Crystal; Space group; Theory; Result
MgMn5O8; I-4m2; HSE06; "maximum phonon frequency ω_max at Γ (HSE06, no NAC) 684 cm-1; HSE06 integrated intensity of the strongest infrared band 5008 km/mol per formula unit; volume-normalised total infrared band strength at the HSE06 level 62.82 km/mol per Å³; relative contribution of the most intense peak to the total infrared intensity at the HSE06 level 52 %; HSE06 frequency of the most intense IR mode 492 cm-1"
delafossite AgScO2; R-3m; HSE06; "maximum phonon frequency ω_max at Γ (HSE06, no NAC) 643 cm-1; absolute Raman efficiency of the dominant line above 50 cm⁻¹ at the HSE06 level 131.3 10⁻⁹ per cm and steradian; total Raman dS/dΩ (HSE06, non-LO modes with ω > 50 cm⁻¹) 155.5 10⁻⁹ per cm and steradian; area of the most intense Raman band as a percentage of the total spectral area (HSE06) 84 %; dominant Raman peak frequency from the HSE06 hybrid functional 386 cm-1"
Pb4SnTeS4; R3m; HSE06; "maximum phonon frequency ω_max at Γ (HSE06, no NAC) 233 cm-1; HSE06 integrated intensity of the strongest infrared band 6336 km/mol per formula unit; volume-normalised total infrared band strength at the HSE06 level 38.16 km/mol per Å³; relative contribution of the most intense peak to the total infrared intensity at the HSE06 level 60 %"
BaAgBiSe3; Cmcm; HSE06; maximum phonon frequency ω_max at Γ (HSE06, no NAC) 161 cm-1
In2SnS; I-42d; HSE06+D3; maximum phonon frequency ω_max at Γ (HSE06, no NAC) 247 cm-1
ZnInAsSe; R3m; HSE06; "maximum phonon frequency ω_max at Γ (HSE06, no NAC) 235 cm-1; HSE06 integrated intensity of the strongest infrared band 270 km/mol per formula unit; volume-normalised total infrared band strength at the HSE06 level 7.63 km/mol per Å³; relative contribution of the most intense peak to the total infrared intensity at the HSE06 level 34 %"
CaGd2O4; Fd-3m; HSE06; "maximum phonon frequency ω_max at Γ (HSE06, no NAC) 545 cm-1; HSE06 integrated intensity of the strongest infrared band 3150 km/mol per formula unit; volume-normalised total infrared band strength at the HSE06 level 45.63 km/mol per Å³; relative contribution of the most intense peak to the total infrared intensity at the HSE06 level 60 %; HSE06 frequency of the most intense IR mode 249 cm-1"
Ca2HgZnS4; I-42m; HSE06; "maximum phonon frequency ω_max at Γ (HSE06, no NAC) 294 cm-1; HSE06 integrated intensity of the strongest infrared band 1068 km/mol per formula unit; volume-normalised total infrared band strength at the HSE06 level 12.74 km/mol per Å³; relative contribution of the most intense peak to the total infrared intensity at the HSE06 level 39 %; HSE06 frequency of the most intense IR mode 221 cm-1"